Computed values

Formula; Space group; System; Functional; Remark; Result
splitting of surface-bound SiCl2 into adsorbed SiCl and one chlorine adatom on the silicon-terminated (110) face of Mo3Si precovered with 8.9 carbon atoms per square nanometer; -; simulation cell of 1.35 nm² in the surface plane; rev-vdW-DF2; "the saddle has no imaginary mode on a rigid slab; the surface itself rearranges; may include a further rebuilding of the surface"; "d(Si–Cl) at the transition state for the bond being cleaved 3.15 Å; q_ads(TS), net Bader charge -0.77 e; ZPE difference between transition state and initial state -0.02 eV"
clean Mo(110); -; C atom (bonded to H, 2 C and Ru, and to Mo of the surface) of intact adsorbed (2,4-dimethylpentadienyl)(ethylcyclopentadienyl)ruthenium, coverage 0.89 × 10¹⁴ cm⁻²; r2SCAN ΔSCF on r2SCAN+rVV10 geometries; "its lab check passed, but had no case like this; partly dissociated, with a bond stretched by over 18%"; EB(C 1s) (EF = 0, calibrated to one experimental line) 284.80 eV
α-cristobalite SiO2(101) slab terminated by 4.9 single Si–OH groups per nm² of surface; -; etch step (*CH2)SiF3 + HF(g) + NH3(g) → *CH3 + NH3(g) + SiF4(g) (HF breaking the last Si-C back bond, with NH3 as the proton's relay), periodic slab with a lateral area of 1.63 nm²; r2SCAN+rVV10; -; "pre-reaction highest occupied energy level of the slab with respect to vacuum -8.29 eV; position of the slab's lowest empty level prior to reaction, with the vacuum level set to zero -1.57 eV; E_HOMO − E_vac of the slab (after the step, any gaseous product desorbed) -8.14 eV; vacuum-referenced energy of the slab's lowest unoccupied state after reaction and desorption of any volatile product -1.48 eV"
tantalum(IV) carbide (TaC); No. 225; (111)[11-2] shear loading, all other σij = 0; r2SCAN meta-GGA; -; "true shear stress at a shear strain of 1.4% 3.77 GPa; true shear stress at a shear strain of 3.5% 9.32 GPa; true shear stress at a shear strain of 7% 17.7 GPa; true shear stress at a shear strain of 10.5% 25.8 GPa"
an extra S atom in amorphous TaN; -; in one cell, at the most stable site, with nearby atoms Ta 2.49, Ta 2.56, Ta 2.56, Ta 2.57, Ta 2.58, N 2.84, N 2.86, Ta 3.13 Å away, without zero-point energy; RPBE on rescaled r2SCAN geometries; "not checked against measurements; a cell of the glass isn't fully settled; a most stable site has a host atom moved to another place, and a lower one may have been missed; a learned potential made the glass"; solution energy E_sol at the lowest-energy site (per atom, referenced to triplet S2 gas) -1.05 eV
Hf–O bond cleavage in the hafnium silicate cluster model HfF3–OSi(OH)3 by HF with H3O⁺ in aqueous solution; -; extra explicit H2O: 3, etchant: 1 M and pre-associated, path: alternative to the lowest found, first step: metal binds the incoming group; ωB97M-V/C-PCM//B3LYP-D4; "this method missed its lab check; the metal has fewer neighbors than in many solids, so may react far more easily than its film; the metal may hold too few waters; ωB97M-V's barriers on metals are below measured ones; forms with a further bridge, which can be much lower, were left out"; effective activation Gibbs energy at 25 °C (maximum rise above the lowest preceding minimum, reactants included) 24.5 kJ/mol
Se on Si's site near the interface of pseudomorphic Si0.75Ge0.25 on Si(001); -; 2.1 Å from the interface 1 plane, in Si0.75Ge0.25, coordinated to 4 Si; HISS; "one site in one model; shallow levels aren't counted"; "stable charge state at the VBM of Si0.75Ge0.25 2 e; stable charge state for the Fermi level at the Si0.75Ge0.25 conduction band minimum 0.00 e"
wolfram (W); No. 229; periodically ordered alloy containing 1 Bi_W per 16 W lattice sites, W15Bi cell in Pm-3m, no net charge, uniaxial-stress tension in [100], other stress components zero; DFT (PBEsol); "not checked against measurements; earlier instabilities weren't tested"; "ideal tensile strength (first maximum of the true stress) 21.0 GPa; engineering tensile strain at peak stress 15 %; Δσ_ideal/σ_ideal(pure host) -29.4 %"